Calculations on WO$_{3}$ (Cmmm) (under +0.75% of biaxial strain in the (110) plane) with r2SCAN0 yield a calculated largest gap near E$_{F}$ of 2.384 eV and a calculated gap between the highest occupied and lowest unoccupied levels of 2.384 eV. When unstrained WO3 (P21/c) is measured, the band gap is 2.7 eV.

With GLLB-SC, we obtain for a (10-10) film of ZnO (about 11 Å thick) a calculated E$_{g}$^dir of 2.447 eV.